Calculated properties

Sc6In2N [Fm-3m, #225], (111) slab, 20.6 Å thick film
functional: LDA
remark: doubtful: it includes the strain energy of another functional's geometry
surface formation energy: 1.45 J m⁻²